DFT results

palladium at the Σ5 (210)[001] symmetric tilt grain boundary in fcc rhodium, substituting for Rh 2.8 Å from the boundary plane, one solute atom per 0.81 nm² / DFT (r2SCAN) (remark: this method missed its lab check) / solute binding energy relative to a substitutional site in bulk Rh, negative if bound: -0.02 eV